{"formula": "reduced-density amorphous InGaZnO₄ (ρ = 5.53 g cm⁻³)", "case": "Zn atom (with a share of the trapped electrons; neighbours O at 1.98, 2.20 and 2.23 Å; nearest metal Ga at 2.42 Å; 1.77 Å from the defect) at an O vacancy (charge 0; the missing O was bonded to 1 Ga and 2 Zn; nearest metals Ga at 1.4 Å, Zn at 1.8 Å, Ga at 2.9 Å, Zn at 3.1 Å and Ga at 3.8 Å)", "xc": "r²SCAN", "remark": "a learned potential made the glass", "gain of s electrons in the atom's sphere (relative to the same atom without the defect)": 0.10}